Computed values

| crystal | space group | system | theory | remark | surface energy σ [J/m²] |
|---|---|---|---|---|---|
| rhombohedral SiS2F12(10-14) slab | R-3 | - | r²SCAN+rVV10 | - | 0.17 |
| monoclinic Cs15CuPd8I16Cl32(112) slab | Cm | - | r²SCAN | - | 0.12 |
| trigonal Ta10Ge6Si(11-22) slab | P-31m | - | r²SCAN | - | 1.95 |
| monoclinic Nd3CuO6(111) slab | C2/m | - | r²SCAN | - | 0.74 |
| orthorhombic TlInTaWO6(101) slab | Imma | - | r²SCAN | - | 0.74 |
| La16O23(O2) | P1 | (111) surface | r²SCAN | - | 0.76 |
| monoclinic Cs3HgInTeS3(301) slab | P21/c | - | r²SCAN | - | 0.18 |
| monoclinic Mg4Hf7N12(150) slab | C2 | - | r²SCAN | - | 1.79 |
| La2O2(CO3) | C2/c | (11-1) surface | r²SCAN | - | 0.88 |
| orthorhombic Li2Ga2TiGeO8(010) slab | P212121 | - | r²SCAN | - | 0.98 |
| trigonal MgTi4C2N3(02-27) slab | P3m1 | - | r²SCAN | - | 1.55 |
| Ba2PdSi | R3m | (0001) surface | r²SCAN | - | 0.22 |
| triclinic Sc3Ge6SbTe12(101) slab | P-1 | - | r²SCAN+rVV10 | - | 0.33 |
| Zn15GeTe16 | I-43m | (211) surface | r²SCAN+rVV10 | may be polar | 0.52 |
| tetragonal KLaTa2O7(100) slab | P4122 | - | GGA-PBEsol | - | 1.08 |
| tetragonal BeAl2SnN4(102) slab | I-42m | - | r²SCAN | - | 2.25 |